Simulation summary

Pb3HgSn2Te6 in Amm2
functional: HISS
volume: 32.8 Å³ per atom

Ag3BiCd2O6 in C2/m, (010) biaxial strain, ε = -1%
functional: DFT (PBEsol)
volume: 15.4 Å³ per atom